At the r2SCAN meta-GGA level, a neutral Pd-on-Rh antisite in LaRhPdGa2 in P4/nmm (30-atom cell) shows a density of states within about 0.4 eV of the Fermi level of 0.547 states/eV per atom. According to r2SCAN meta-GGA, CsLiCu2Br4 in I222, orthorhombic has an energy of formation of -1.2 eV per atom. According to r2SCAN meta-GGA, Au2CuAgS8 in P2 has an onset of strong absorption (10 per μm) of 0.891 eV, a reflectance at 589 nm of 36.33 %, an extinction coefficient at 589 nm of 1.893, a refractive index at 193 nm of 2.093 and an extinction coefficient at 193 nm of 1.467. According to PET-MAD-S 1.6 (machine-learned potential), a SrSn4(110) slab in Cmcm, orthorhombic (13.7 Å thick film) has a surface energy of 0.5 J/m². At the BEEF-vdW level, Co5Ni4Ag3 in Cm, monoclinic shows a theoretical band gap of 0.0 eV. According to rMS-RPBEl, Se substituting for S (4-fold site) in BiSbOS2 in Cmme (1 in 12) has a theoretical gap between filled and empty levels of 0.128 eV. According to r2SCAN meta-GGA, the Se_O defect (next to 1 Al) in Ca3Al2O6 (tricalcium aluminate) in I4/mmm, tetragonal (1 in every 30 substituted) has a substitution energy of 4.4 eV. According to HSE06 hybrid DFT, NaAlSe2 in I-42d, tetragonal has a lattice constant a of 6.572 Å, a lattice constant c of 9.797 Å, a density of 3.263 g/cm³, a mean distance to the nearest neighbour of 2.519 Å and a shortest distance between two atoms of 2.391 Å. At the DFT-LDA level, the Ag_Cu defect in K5CuSb2 in R-3m, rhombohedral (1 in every 4 substituted) shows a theoretical widest gap near the Fermi level of 0.610 eV and a theoretical gap between filled and empty levels of 0.610 eV. According to HSE06 hybrid DFT, a sheet of In2SiS3 in P-1 (3 layers) (remark: doubtful: the k-points may have missed a band edge, or a crossing of bands) has an electron affinity of 2.7 eV. According to r2SCAN meta-GGA, WMo3 in P4/mmm, tetragonal has a density of states within about 0.4 eV of the Fermi level of 0.568 states/eV per atom. At the DFT (PBEsol) level, NaAcPb2S4 in I-4m2, tetragonal shows a mean electron mass of 0.26 electron masses. At the DFT (PBEsol) level, the Cr_Mn defect in a sheet of CaMnCl4 (1 in every 6 substituted) shows an electron affinity of 4.4 eV. At the HSE12s level, a (10-10)-oriented slab of Ca2Au6Sb (roughly 11 angstroms thick, using the ordered phase's crystallographic axes, outermost gold atoms replaced by copper) shows a work function of 3.4 eV. At the r²SCAN+SOC level, the S_Te defect in Y6RhTe2 in P31m, trigonal (1 in every 6 substituted) shows a density of states within about 0.4 eV of the Fermi level of 0.938 states/eV per atom. At the r2SCAN meta-GGA level, the Ga_Ta defect in Ta2Si (ditantalum silicide) in I4/mcm, tetragonal (1 in every 16 substituted) shows a lattice constant a of 6.182 Å, a lattice constant c of 5.009 Å, a mean distance from the doped site to its 15 nearest neighbours of 3.015 Å and a change in volume per atom of -0.363 %.